1. CrFeMnO4 (P4_122): r2SCAN+U shifted to the HSE06 gap theoretical optical absorption onset relative to E_g 0.03 eV, direct-transition absorption onset at α = 10 × 10⁴ cm⁻¹ 2.85 eV, direct contribution to the absorption coefficient at 589 nm 0.00 per μm, ideal PCE at 0.5 μm absorber thickness (direct transitions only) 8.7 %
2. Ag3Br2F (Cmc2_1): r2SCAN shifted to the HSE06 gap theoretical optical absorption onset relative to E_g 0.86 eV, direct-transition absorption onset at α = 10 × 10⁴ cm⁻¹ 3.82 eV, direct contribution to the absorption coefficient at 589 nm 0.32 per μm, ideal PCE at 0.5 μm absorber thickness (direct transitions only) 10.2 %
3. CrO4Y (P2_1/c): r2SCAN+U shifted to the HSE06 gap theoretical optical absorption onset relative to E_g 0.08 eV, direct-transition absorption onset at α = 10 × 10⁴ cm⁻¹ 2.57 eV, direct contribution to the absorption coefficient at 589 nm 0.00 per μm, ideal PCE at 0.5 μm absorber thickness (direct transitions only) 12.3 %
4. C32H36FeN4 (P-1): r2SCAN+rVV10 shifted to the HSE06 gap theoretical optical absorption onset relative to E_g 0.12 eV, direct-transition absorption onset at α = 10 × 10⁴ cm⁻¹ 2.35 eV, direct contribution to the absorption coefficient at 589 nm 0.00 per μm, ideal PCE at 0.5 μm absorber thickness (direct transitions only) 15.8 %
5. Hf2LaLiN4 (Cmcm): r2SCAN shifted to the HSE06 gap theoretical optical absorption onset relative to E_g 0.75 eV, direct-transition absorption onset at α = 10 × 10⁴ cm⁻¹ 2.45 eV, direct contribution to the absorption coefficient at 589 nm 5.3 per μm, ideal PCE at 0.5 μm absorber thickness (direct transitions only) 13.6 %
6. Bi2CaO4 (Fdd2): r2SCAN shifted to the HSE06 gap + spin-orbit coupling theoretical optical absorption onset relative to E_g 0.30 eV, direct-transition absorption onset at α = 10 × 10⁴ cm⁻¹ 2.75 eV, direct contribution to the absorption coefficient at 589 nm 2.8 per μm, ideal PCE at 0.5 μm absorber thickness (direct transitions only) 20.1 %
7. Cu2FeS8Zr3 (R-3m): r2SCAN shifted to the HSE06 gap theoretical optical absorption onset relative to E_g 0.00 eV, direct-transition absorption onset at α = 10 × 10⁴ cm⁻¹ 1.01 eV, direct contribution to the absorption coefficient at 589 nm 29 per μm, ideal PCE at 0.5 μm absorber thickness (direct transitions only) 26.2 %
8. K2PuS3 (C2/m): r2SCAN+rVV10 shifted to the HSE06 gap theoretical optical absorption onset relative to E_g 0.18 eV, direct-transition absorption onset at α = 10 × 10⁴ cm⁻¹ 1.99 eV, direct contribution to the absorption coefficient at 589 nm 13 per μm, ideal PCE at 0.5 μm absorber thickness (direct transitions only) 23.7 %
9. Br3Fr2O2Rb5 (I4/mmm): r2SCAN+rVV10 shifted to the HSE06 gap theoretical optical absorption onset relative to E_g 0.19 eV, direct-transition absorption onset at α = 10 × 10⁴ cm⁻¹ 5.42 eV, direct contribution to the absorption coefficient at 589 nm 1.6 per μm, ideal PCE at 0.5 μm absorber thickness (direct transitions only) 19.8 %
10. Au2Na3RbSb2 (Pm): r2SCAN+rVV10 shifted to the HSE06 gap theoretical optical absorption onset relative to E_g 0.45 eV, direct-transition absorption onset at α = 10 × 10⁴ cm⁻¹ 1.50 eV, ideal PCE at 0.5 μm absorber thickness (direct transitions only) 17.4 %
11. AgBr6RbSn2 (R3): r2SCAN+rVV10 shifted to the HSE06 gap theoretical optical absorption onset relative to E_g 0.13 eV, direct-transition absorption onset at α = 10 × 10⁴ cm⁻¹ 3.07 eV, direct contribution to the absorption coefficient at 589 nm 0.00 per μm, ideal PCE at 0.5 μm absorber thickness (direct transitions only) 8.7 %
12. BiCaI6Tl (P312): r2SCAN shifted to the HSE06 gap + spin-orbit coupling theoretical optical absorption onset relative to E_g 0.26 eV, direct-transition absorption onset at α = 10 × 10⁴ cm⁻¹ 2.39 eV, direct contribution to the absorption coefficient at 589 nm 0.00 per μm, ideal PCE at 0.5 μm absorber thickness (direct transitions only) 16.6 %